DFT results

crystal, symmetry, system, method, remark, result, experiment
BiSbO2Se, Cmmm, -2.25% biaxial strain in the (001) plane, r2SCAN, -, lattice constant a 5.283 Å; lattice constant b 11.89 Å; lattice constant c 5.500 Å; density 8.495 g/cm³; mean distance to the nearest neighbour 2.418 Å; shortest distance from Bi to its first shell of neighbours 2.348 Å, -
Sc2TiPd, P4/mmm, -, MACE-MPA-0 (machine-learned potential), -, bulk modulus 80 GPa, -
GaAlBAs3, Cm, on the lattice of GaAlBP3, LDA, -, calculated smallest direct gap 0.908 eV, -
cubic ScHfIrCo, F4̄3m, under biaxial strain of -1% in the (110) plane, vdW-DF, -, density of states within about 0.2 eV of the Fermi level 0.629 states/eV per atom; mean Fermi velocity 3.684 10⁵ m/s; spin polarisation near the Fermi level 3.57 %; largest spin moment on one atom 0.823 μB, -
trigonal SiSe₂, P3̄m1, under biaxial strain of +0.75% in the (0001) plane, HSE06+D3, -, lattice constant a 3.484 Å; lattice constant c 6.234 Å; density 4.714 g/cm³; mean distance to the nearest neighbour 2.453 Å; shortest distance from Se to its first shell of neighbours 2.453 Å; longest distance from Se to its first shell of neighbours 2.453 Å, unstrained SiSe2 (phase not stated): density = 3.665 g/cm³
tetragonal Nb₈Ti, I4/mmm, under biaxial strain of -3.6% in the (100) plane, PBEsol, -, "density of states within about 0.2 eV of the Fermi level 1.489 states/eV per atom; energy relative to the unstrained cell 38.28 meV/atom; mean in-plane stress, positive in tension -9.934 GPa", -
bixbyite In₂O₃, Ia3̄, under biaxial strain of -0.75% in the (111) plane, SevenNet-l3i5 (machine-learned potential), -, "energy relative to the unstrained cell 1.059 meV/atom; mean in-plane stress, positive in tension -1.672 GPa", -
orthorhombic CdMg₄S₃Te₂, Imm2, -, PBEsol, -, energy of formation -1.01 eV/atom, -
trigonal RuCo₄Ni₅, P3m1, -, r2SCAN, -, density of states within about 0.2 eV of the Fermi level 1.161 states/eV per atom; spin polarisation near the Fermi level -57.87 %; largest spin moment on one atom 1.971 μB, -
orthorhombic LaLu₂TaO₇, Cmcm, -, r2SCAN, -, longest distance from Ta to its first shell of neighbours 2.005 Å, -
orthorhombic ZrGeO₄, Cmmm, -, rigid-ion Morse (force field), -, lowest optical phonon at the zone centre (negative if imaginary) 137.5 cm⁻¹, -
orthorhombic TaFeIrNi, Pmmm, -, PET-OMat-S (machine-learned potential), -, energy of formation -0.40 eV/atom, -
tetragonal Cu₄SnSb, P4mm, -, HSE06, without LO-TO splitting, top optical phonon 186 cm-1, -
tetragonal Os₄FeGa₅, P4/mmm, under biaxial strain of +0.8% in the (110) plane, r2SCAN, -, net moment 0.22 μB/atom, -
In3NAsSb, Cm, -, HSEsol, doubtful: it includes the strain energy of another functional's geometry, energy relative to the Cm order with 33% unlike pairs -1.421 meV/atom, -
tetragonal Sc₅GaN₆, P4/mmm, -, LDA, -, calculated band gap 0.00 eV, -